Calculated properties

Compound & Symmetry & Case & Method & Remark & Result \\
\hline
Si dangling bond with back-bonds to two Si and one Ge near the interface between the HfO$_2$/SiO$_2$ bilayer and Si$_{0.75}$Ge$_{0.25}$(001) pseudomorphic to Si & - & 0.4 Å into the Si0.75Ge0.25 from interface 1, the upper (001) face of Si0.75Ge0.25 against SiO2, total charge -1, reaction: Si-H → H in one of that atom's back bonds & r2SCAN + transition-state theory with a kT/h prefactor & one path at one site in one model; the bonds that change differ from those named; the same calculation in HSE06 missed its lab check & log10 of the ZPE-corrected reverse rate constant in s⁻¹ at 125 °C 9.3; log10 of the ZPE-corrected reverse rate constant in s⁻¹ at 400 °C 11.0 \\
Ta at the coincidence boundary between Cu (111) and 3C-SiC ($\bar{1}$$\bar{1}$$\bar{1}$) terminated by C & - & 0.72 nm² of interface per solute atom, surface cell ratio 13:9, relative rotation 13.9°, residual SiC strain -1.4% / -1.4% & RPBE & not checked against measurements; an idealized interface, with no sites tried inside the SiC & ΔE$_{seg}$ for the most stable segregation site, bulk Cu substitutional reference (negative = attractive) -1.54 eV \\
Au4 cluster adsorbed on clean NiAl(110) & - & most stable structure located, not reacted with the substrate & r2SCAN+rVV10 & this method missed its lab check; a larger cell may hold a lower, longer shape & E$_b$/n relative to isolated adatoms (positive = attractive) 0.10 eV; detachment energy of one atom to an isolated adatom 0.15 eV; energy per metal atom referenced to the bulk phase of the metal 0.07 eV; per-atom atomisation energy of the adsorbed cluster into gas-phase atoms, leaving the clean slab 3.75 eV; ΔE of fission into supported clusters of size 2 and 2 0.24 eV \\
prereaction complex for the ligand exchange Sc(C$_2$H$_5$)$_2$Br(g) + Zn(C$_2$H$_5$)$_2$(g) → Sc(C$_2$H$_5$)$_3$(g) + Zn(C$_2$H$_5$)Br(g) & - & spin multiplicity 1 & ωB97M-V//ωB97X-D3(BJ) & not checked against measurements & relative enthalpy at 298 K (vs. separated reactants) -106.2 kJ/mol \\
a-SiO$_2$ (normal density, bond-switching model) & - & reaction Si-O + HCl → Si-Cl + H-O of one molecule with one Si-O bond, for one 1.64 Å Si–O bond chosen for its low-energy transition state, attacked Si coordinated by 4 O, leaving O by 2 Si, Si–O–Si angle 113° & PBE0-D3(BJ) on r2SCAN+rVV10 geometries & not checked against measurements; the glass is a bond-switching model & energy of the pre-reaction complex relative to the gas-phase molecule and the bare glass -0.29 eV \\
amorphous In-Ga oxide (In:Ga = 1:2) & - & Ga atom (bonded to 4 O; 2.23 Å from the defect) at an O vacancy (charge +2; the missing O was bonded to 1 In and 2 Ga; nearest metals Ga at 2.1 Å, In at 2.1 Å, Ga at 2.2 Å, Ga at 2.6 Å and Ga at 3.4 Å) & r²SCAN & such values missed their lab check; a learned potential made the glass & ⁷¹Ga quadrupolar coupling constant C_Q 26.6 MHz; asymmetry parameter η of the electric field gradient tensor 0.34 \\
aqueous Ta-O scission with HF$_2$⁻ as the etching species (TaO(OH)$_2$-OTaO(OH)$_2$ cluster for Ta$_2$O$_5$) & - & 4 extra explicit H2O, [etchant] = 1 M, incoming ligand coordinates to the metal first & ωB97M-V/SMD//B3LYP-D4 & this method missed its lab check; includes the metal's uptake of water; the metal may hold too few waters; forms with a further bridge, which can be much lower, were left out & G$_{rel}$ of the reactant complex (RC) at 25 °C, with the infinitely separated reactants set to zero -96.1 kJ/mol; relative Gibbs energy of TS1 (Ta-F formation, 25 °C, separated reactants taken as zero) -62.9 kJ/mol; ΔG of the first intermediate (bond unbroken, new non-aqua ligand on the metal) vs. separated reactants at 25 °C -132.8 kJ/mol; Gibbs energy of the 2nd intermediate with respect to the infinitely separated reactants at 25 °C (bond retained, new group other than water coordinated to the metal) -161.3 kJ/mol; ΔG‡ of TS3 (step with 2 H transfers) with respect to the separated reactants at 25 °C -113.2 kJ/mol; IM3 free energy (ΔG) measured from the separate reactants at 25 °C with a new group other than water attached to the metal before bond cleavage -141.4 kJ/mol \\
ZrSi2 & Cmcm & free-standing 1.83 nm thick (001) film, 10 atomic layers, 300 K, current along [1-10] & PBEsol on rescaled r2SCAN geometries & not checked against measurements & ballistic conductance normalised to width 4.31 G₀/nm; area-normalized ballistic conductance 0.184 ×10¹⁵ S/m²; ballistic conductance per unit area relative to bulk 0.760; fraction of bulk conductivity at the same constant scattering time 0.425 \\
HfO$_2$ (polar orthorhombic Pca2₁) doped with Y on 12.5% of the cation sublattice and charge-balanced by vacancies on 3.12% of O sites & - & -2% biaxial strain relative to the polar phase's (001) plane, lowest-energy orientation for this phase, one Hf$_{28}$Y$_4$O$_{62}$ SQS cell & r²SCAN & not checked against measurements & energy difference from the polar Pca2_1 film, E − E$_{film}$(Pca2_1) -24.4 meV per formula unit \\
bromellite (BeO) & - & K on the Be site, best-case growth conditions for incorporation, μ_K = -1.59 eV and μ_Be = -4.85 eV with the elemental standard states as zero & r2SCAN with HSE06 band edges & not converged with the cell's size; not checked against measurements & formation energy E$_f$ of the defect with charge -1 for a Fermi level at the top of the valence band 9.07 eV; formation energy with the Fermi level at midgap 4.29 eV \\
gas-phase dissociation Sc(OEt)3⁺ → Sc(OEt)2⁺ + OEt & - & - & ωB97M-V//ωB97X-D3(BJ) & not checked against measurements; a structure keeps a stray imaginary mode & dissociation energy at 0 K 1.71 eV \\
a single Zn adatom on Si(100)-(2×1), with one Cl on each dimer atom & - & - & r2SCAN+rVV10 & this method missed its lab check on barriers; it may desorb before it hops & minimum activation energy for surface diffusion by hopping 0.587 eV \\
the reaction N2H4* → 2 NH2* on Ir(111) precovered with 1.9 (Cp) per nm² & - & 1.61 nm² cell & harmonic transition-state theory on rev-vdW-DF2 & this method missed its lab check on clean surfaces' barriers; the layer has a lower arrangement that the search missed; any barrier to entering the layer is left out & log10 of the unblocked reaction probability per gas-surface encounter at 300 °C (no blocking by the layer) 0.0 \\
splitting of surface-bound Ta(CH$_3$O)(NH$_2$) into surface-bound Ta(CH$_3$O) and NH$_2$ on the nitrogen-terminated (10$\bar{1}$1) face of the epsilon phase of TaN & - & - & optB88-vdW//rev-vdW-DF2 & the same calculation in rev-vdW-DF2 missed its lab check & barrier height from the adsorbed reactant to the transition state 0.65 eV \\
α-Al$_2$O$_3$ (0001) (hydroxylated, bridging OH: 15.3 nm⁻²) & - & C atom (bonded to 3 H and O; one of 3 alike) of intact adsorbed Al(OMe)3, adsorption density 0.73 nm⁻² & r2SCAN on r2SCAN+rVV10 geometries & - & ground-state Bader charge of C 0.52 e; atoms-in-molecules (AIM) charge on C with the core vacancy present and its charge counted -0.55 e; increase in the adsorbate's Bader electron population with the core hole (an overestimate of the charge transfer) 0.09; difference between the highest and lowest initial-state C 1s shifts of like atoms 0.22 eV \\
gas-phase reaction Mo(NH$_2$)$_2$F$_4$ + NH$_3$ → Mo(NH$_2$)$_3$F$_3$ + HF & - & - & transition-state theory with Eckart tunneling on CCSD(T)//ωB97X-D3(BJ) & the same calculation in ωB97M-V missed its lab check on rates; its basis overbinds saddles with such heavy atoms, so the barrier is probably too low & log10 k at 100 °C (high-pressure limit, k in cm³ molecule⁻¹ s⁻¹) -21.4; log10 k at 200 °C (high-pressure limit, k in cm³ molecule⁻¹ s⁻¹) -19.8; log10 k at 300 °C (high-pressure limit, k in cm³ molecule⁻¹ s⁻¹) -18.7; log10 k at 400 °C (high-pressure limit, k in cm³ molecule⁻¹ s⁻¹) -18.0 \\
the aqueous cleavage of the Si-N bond of Si(NH2)F2-N(SiH3)2 (a cluster model of silicon nitride) by water (helped by H3PO4) & - & 3 further explicit waters, etchant at 1 mol/L, associative path & PBE0-D3(BJ)/SMD//B3LYP-D4 & this method missed its lab check & relative Gibbs energy of TS1 (Si-O formation, 25 °C, separated reactants taken as zero) 34.7 kJ/mol \\
zinc-blende InP & F-43m & interstitial Na, charge +1 & r²SCAN & - & d(Na–P) for the 4 closest P atoms 2.63 Å; Na–P bond-stretching force constant (4 nearest P neighbours) 3.1 eV/Å²; d(Na–In) for the 6 closest In atoms 3.08 Å; Na–In bond-stretching force constant (6 nearest In neighbours) 1.4 eV/Å² \\
amorphous oxide with a metal composition of In:Ga:Zn = 5:1:6 & - & O atom (bonded to 1 In and 3 Zn; to 2 In and 2 Zn without the defect; 2.39 Å from the defect) at an O vacancy (charge +2; the missing O was bonded to 4 Zn; nearest metals Zn at 2.0 Å, Zn at 2.1 Å, Zn at 2.1 Å, Zn at 2.3 Å and Ga at 3.3 Å) & r²SCAN & not checked against measurements; a learned potential made the glass; without the cell's charged background, about 0.2 eV higher per unit of positive charge; with the core hole its sign may differ & initial-state contribution to the O 1s binding energy shift from the average over O atoms in the defect-free film 0.36 eV; O 1s binding energy shift in the initial-state approximation, relative to the same atom without the defect 0.49 eV \\
gaseous Ge(NH2)2 & - & name: diamidogermanium & G0W0@ωB97X-D3(BJ)//ωB97X-D3(BJ) & not checked against measurements & BE of occupied level 8 (levels counted from the highest, degeneracies grouped) 25.9 eV; BE of occupied level 9 (levels counted from the highest, degeneracies grouped) 26.6 eV \\
ordered In$_{0.25}$Al$_{0.75}$As & P$\bar{4}$3m & Ta on the Al site, alloy with an ordered atomic arrangement & DD-RSH-CAM & - & upper limit of the stable charge-state range 2 e \\
gaseous AlHMe & - & name: hydrido(methyl)aluminium & binary-encounter-Bethe (BEB) theory on G0W0 levels//ωB97X-D3(BJ) & this method missed its lab check & peak electron-impact total ionization cross section (TICS) 7.55 Å² \\
vacuum-separated Hf$_{0.5}$Zr$_{0.5}$O$_2$ (101) slab containing 8 cation planes and constructed from the nonpolar orthorhombic structure (space group Pbcn) & - & 3 H$_2$O adsorbed on each side of the slab per 41 Å² cell, Hf and Zr on alternating planes, indexed to a 4.9 × 5.7 × 5.2 Å bulk cell & one-shot HSE06 on r2SCAN+rVV10 orbitals and geometries & this method missed its lab check; sensitive to the arrangement of H; the k-mesh can miss a band edge & bulk-referenced ionization potential (average of the two surfaces) 7.09 eV \\
AlN:Y (33.3 cat%), layered hexagonal structure with the layers fixed flat & - & in-plane cell vectors of the wurtzite phase's (0001) plane scaled by +2% biaxial strain, one special quasi-random Al$_{32}$Y$_{16}$N$_{48}$ cell & r²SCAN & the same calculation in HSE06 missed its lab check & calculated VBM–CBM gap (counting any defect levels) 1.9 eV \\
complex of BCl(CH$_2$CH$_3$)$_2$ with Zn(C$_2$H$_5$)Cl formed when BCl$_2$CH$_2$CH$_3$ and Zn(C$_2$H$_5$)$_2$ exchange ligands in the gas phase & - & spin multiplicity 1 & ωB97M-V//ωB97X-D3(BJ) & not checked against measurements & relative enthalpy at 298 K (vs. separated reactants) -130.8 kJ/mol \\
clean InAs(110) & - & reaction H2S → SH* + H* (dissociative adsorption), slab model with a 1.57 nm² lateral cell & r2SCAN+rVV10 & not checked against measurements & E$_{ads}$ of the unreacted molecule (negative = bound) -0.79 eV; energy of the product relative to the separated reactants 0.05 eV; reaction energy at the most stable site found, from separated reactants to product -0.83 eV \\
the gas-phase dissociative electron attachment e⁻ + ScEt2(OH) → ScEt2⁻ + OH & - & - & B2GP-PLYP-D3(BJ)//ωB97X-D3(BJ) & not checked against measurements & thermochemical threshold at 0 K 4.96 eV \\
a shorted capacitor of polar (Pca21) Hf0.5Zr0.5O2 (111) between Pt(111) electrodes & - & 6 cation planes thick, ordered alloy, fcc Pt strained to fit the film, abrupt single-domain model, polarization counted from cubic fluorite, with Si in place of all the outermost cations at its top interface, polarized toward the top interface, at the interface that the polarization points away from & r2SCAN+rVV10 & not checked against measurements; an electrode reconstructed & areal number density of film Hf to electrode Pt contacts 13.3 per nm²; minimum Hf(film)–Pt(electrode) interatomic distance d$_{min}$ 3.09 Å; average Hf(film)–Pt(electrode) contact distance 3.46 Å \\
IrSi & Pnma & interstitial Ta & PBEsol on r2SCAN geometries & not checked against measurements; it pushes an atom of Ir off its site & solution energy of Ta relative to bulk Ta 2.39 eV \\
(111) surface of bixbyite Y$_2$O$_3$, initially bare, after O→S exchange of 0.5 per square nanometre & - & periodic surface cell, 1.94 nm² in area & r2SCAN+rVV10 & - & vacuum level offset between the modified and unmodified surfaces (modified minus unmodified), referenced to the bulk-like region of the slab 0.34 eV \\
Sn_i in amorphous Cu$_{50}$Zr$_{50}$ & - & atom relaxed after insertion at the largest voids, unweighted mean over sites & r²SCAN & not checked against measurements; a learned potential made the glass & solution energy relative to bulk Sn -0.56 eV \\
baddeleyite-type HfO$_2$ & - & F–Nb complex ($\mathrm{F_{O}}$–$\mathrm{Nb_{Hf}}$), ground-state configuration in each charge state & r²SCAN & the supercell may bias an open shell's anisotropy; not checked against measurements & dΔE_f/dε for (001) in-plane biaxial strain (positive in tension), q = +1, ε$_F$ = 0 at the VBM 27 meV/%; linear coefficient of E$_f$(ε) for uniaxial stress in the [100] direction, ε > 0 in tension, charge state +1, ε$_F$ at the VBM 29 meV/% \\